Within r2SCAN+rVV10, amorphous Bi41Ti38Pb21 oxide (remark: a learned potential made the glass) is found to have a mass per unit volume of 7.159 g/cm³, a Young's modulus of 56.0 GPa, an average coordination number of the cations of 5.28, an average distance between bonded atoms of 2.199 angstrom and a formation energy per atom of -2.20 eV atom⁻¹.
Within r2SCAN+rVV10, amorphous La53Ti47 oxide (remark: a learned potential made the glass) is found to have a mass per unit volume of 5.315 g/cm³, a Young's modulus of 95.4 GPa, an average coordination number of the cations of 6.38, an average distance between bonded atoms of 2.273 angstrom and a formation energy per atom of -3.61 eV atom⁻¹.
Within a learned potential, amorphous Si$_{0.47}$Ta$_{0.38}$Y$_{0.15}$O$_{1.057}$N$_{0.705}$ is found to have a density (d) of 5.348 g/cm³, an atomic density of 72.88 atoms/nm³ and an average coordination number of the cations of 4.857.
Within r2SCAN+rVV10, amorphous (TiO$_{2}$)$_{0.83}$(PbO)$_{0.17}$ (remark: a learned potential made the glass) is found to have a mass per unit volume of 4.896 g/cm³, a Young's modulus of 94.4 GPa, an average coordination number of the cations of 5.79, an average distance between bonded atoms of 2.078 angstrom and a formation energy per atom of -3.07 eV atom⁻¹.
amorphous (Al$_{2}$O$_{3}$)$_{0.234}$(B$_{2}$O$_{3}$)$_{0.226}$(SiO$_{2}$)$_{0.365}$(ZrO$_{2}$)$_{0.175}$ was studied in r2SCAN+rVV10 (remark: a learned potential made the glass), where its mass per unit volume equals 2.743 g/cm³, its Young's modulus equals 73.9 GPa, its average coordination number of the cations equals 4.02, its average distance between bonded atoms equals 1.706 angstrom and its formation energy per atom equals -2.97 eV atom⁻¹.
Within r2SCAN+rVV10, amorphous Sb$_{50}$Se$_{50}$ (at.%) (remark: a learned potential made the glass) is found to have a mass per unit volume of 5.417 g/cm³, a Young's modulus of 21.7 GPa, a CN_avg of 2.64, an average distance between bonded atoms of 2.701 angstrom and a formation energy per atom of -0.127 eV atom⁻¹.
amorphous Zr50Pb30Ti20 oxide was studied in r2SCAN+rVV10 (remark: a learned potential made the glass), where its mass per unit volume equals 6.064 g/cm³, its Young's modulus equals 77.2 GPa, its average coordination number of the cations equals 5.77, its average distance between bonded atoms equals 2.187 angstrom and its formation energy per atom equals -3.03 eV atom⁻¹.
Within r2SCAN+rVV10, amorphous Si oxynitride with 95% N (remark: a learned potential made the glass) is found to have a mass per unit volume of 3.064 g/cm³, a Young's modulus of 259 GPa, an average coordination number of the cations of 4.02, an average distance between bonded atoms of 1.738 angstrom and a formation energy per atom of -1.14 eV atom⁻¹.